First-principles data

vdW-DF3-opt2 run on InSbO3 (R-3) finished: mass density = 5.62 g/cm^3, E_hull (compound itself excluded from the hull) = 63 meV atom⁻¹
r²SCAN+U+rVV10 run on AgNi2CoO6 (C2/m) finished: mass density = 5.70 g/cm^3, E_hull (compound itself excluded from the hull) = 84 meV atom⁻¹
r2SCAN run on CaTi₄SiN₃ (Pmma, orthorhombic) finished: mass density = 3.82 g/cm^3, E_hull (compound itself excluded from the hull) = 254 meV atom⁻¹, cohesive energy (E_coh) = 5.71 eV/atom, N(E_F) = 0.43 per eV per atom
r2SCAN run on Ti₈Ru₁₃Ge₇ (Cm, monoclinic) finished: mass density = 9.41 g/cm^3, E_hull (compound itself excluded from the hull) = 45 meV atom⁻¹, cohesive energy (E_coh) = 5.95 eV/atom, N(E_F) = 0.19 per eV per atom
r2SCAN run on Hf2W3Re (R-3m) finished: mass density = 16.92 g/cm^3, E_hull (compound itself excluded from the hull) = -12 meV atom⁻¹, cohesive energy (E_coh) = 7.62 eV/atom, N(E_F) = 0.39 per eV per atom
r²SCAN+rVV10 run on Ti(NO3)4 (P21/c) finished: mass density = 2.37 g/cm^3, E_hull (compound itself excluded from the hull) = -38 meV atom⁻¹, cohesive energy (E_coh) = 4.24 eV/atom [experimental value: density 2.16 g/cm³]
r²SCAN+rVV10 run on 2H-SiC (P63mc) finished: mass density = 3.23 g/cm^3, E_hull (compound itself excluded from the hull) = -314 meV atom⁻¹, cohesive energy (E_coh) = 6.58 eV/atom [experimental value: density 3.2 g/cm³ (2H wurtzite, single crystal, X-ray density, X-ray diffraction); SiC (phase not stated): cohesive energy 1230 kJ/mol]
r2SCAN run on CuPd₇S₈ (P4̄, tetragonal) finished: mass density = 6.39 g/cm^3, E_hull (compound itself excluded from the hull) = 23 meV atom⁻¹, cohesive energy (E_coh) = 3.94 eV/atom, N(E_F) = 0.14 per eV per atom